Computed values

Task: estimate the HSE03+SOC result for Ta at the Nb position (8-fold site) in MoNb<sub>5</sub>Ti<sub>2</sub> (space group I4/mmm, #139) (20% Ta doping).
Answer: density of states within about 0.4 eV of the Fermi level 1.238 states/eV per atom

Task: estimate the HISS result for V substituting for Sn (6-fold site) in Pt2Sn3 (space group P63/mmc) (16.7% V).
Answer: density of states within about 0.4 eV of the Fermi level 0.363 states/eV per atom, spin polarisation near the Fermi level 5.24 %, net spin moment of the cell 2.398 μB and largest spin moment on one atom 2.623 μB

Task: estimate the LDA result for P substituting for N in CaLa2SnN (space group P2/m) (1 in 6).
Answer: density of states within about 0.4 eV of the Fermi level 0.537 states/eV per atom

Q: What does vdW-DF-cx give for Sn<sub>3</sub>InLa<sub>3</sub> (space group C2/m, #12)?
A: The density of states within about 0.4 eV of the Fermi level is 0.705 states/eV per atom.

Task: estimate the GGA-PBEsol result for a neutral Cu-site vacancy in Cu<sub>2</sub>Au<sub>5</sub>Mn (space group Pbam, #55) (32-atom simulation cell).
Answer: density of states within about 0.4 eV of the Fermi level 0.359 states/eV per atom, spin polarisation near the Fermi level -23.44 %, net spin moment of the cell 16.47 μB and largest spin moment on one atom 3.937 μB

Q: What does r²SCAN give for In at the Ga position in GaCa<sub>5</sub>Ge<sub>2</sub> (space group I4/mcm, #140) (1 of 4 replaced) (remark: doubtful: the average over energy may be far from the value at the Fermi level itself, and can even change the other way)?
A: The density of states within about 0.4 eV of the Fermi level is 0.590 states/eV per atom.

Q: What does HSE give for InRuNb<sub>6</sub> (space group Pm-3, #200)?
A: The density of states within about 0.4 eV of the Fermi level is 0.574 states/eV per atom.

Q: What does r²SCAN give for a neutral Ti-site vacancy in RhTi<sub>3</sub>Hf<sub>2</sub> (space group R-3m, #166) (24-atom simulation cell)?
A: The density of states within about 0.4 eV of the Fermi level is 1.187 states/eV per atom.

Q: What does r²SCAN give for Pb<sub>7</sub>SnRu (space group P-6, #174)?
A: The density of states within about 0.4 eV of the Fermi level is 0.522 states/eV per atom, the shear modulus (Hill average) is 9.27 GPa, the Young's modulus (Hill average) is 26.07 GPa, the Poisson's ratio (Hill average) is 0.405, the longitudinal speed of sound in a polycrystal is 2.306 km/s and the transverse speed of sound in a polycrystal is 0.920 km/s.

Task: estimate the LDA result for Nb at the Ta position in Mo<sub>2</sub>W<sub>4</sub>VTa (space group P-4m2, #115) (1 of 4 replaced).
Answer: density of states within about 0.4 eV of the Fermi level 0.470 states/eV per atom

Task: estimate the HSE result for Al at the Cu position in ZnCuBa<sub>2</sub>O<sub>4</sub> (space group P4/mmm, #123) (1 of 4 replaced).
Answer: density of states within about 0.4 eV of the Fermi level 0.020 states/eV per atom

Task: estimate the HSE result for La at the Zr position in Mo<sub>2</sub>WZrS<sub>8</sub> (space group P3m1, #156) (1 of 4 replaced).
Answer: density of states within about 0.4 eV of the Fermi level 0.085 states/eV per atom